Simulation summary

Y3InAl in Cmcm was studied in r²SCAN, where its ρλ product along the least favorable axis equals 56.1 ×10⁻¹⁶ Ω m² and its spin polarization of the current equals -7 %. orthorhombic potassium tetrabromoaluminate in Pnna was studied in r2SCAN+rVV10, where its principal EFG component Vzz at the K site equals 0.41 ×10²¹ V/m², its quadrupole asymmetry parameter for potassium equals 0.65, its modulus of the potassium nuclear quadrupole coupling e²Qq/h equals 0.599 MHz, its highest-frequency K NQR line equals 0.320 MHz, its principal EFG component Vzz at the Al site equals -0.40 ×10²¹ V/m² and its quadrupole asymmetry parameter for aluminum equals 0.60. Within r2SCAN+rVV10, K2LaPuSe4 in P2/m is found to have a K 3p PDOS per atom integrated over occupied states of 6.0, a band center ε_3p − E_VBM of occupied K states of -13.90 eV, a La 5d PDOS per atom integrated over occupied states of 1.7, a La 4f PDOS per atom integrated over occupied states of 0.2, a band center ε_4f − E_VBM of occupied La states of -1.72 eV and a Pu 6d PDOS per atom integrated over occupied states of 2.0. hexagonal CsV3O6(SeO3)2 in P63 was studied in r²SCAN, where its G-modulus equals 23.4 GPa, its modulus of elasticity equals 58.7 GPa, its Poisson ratio equals 0.26, its crystal density equals 4.09 g/cc, its bulk modulus (K) equals 34.0 GPa and its universal anisotropic index equals 0.74.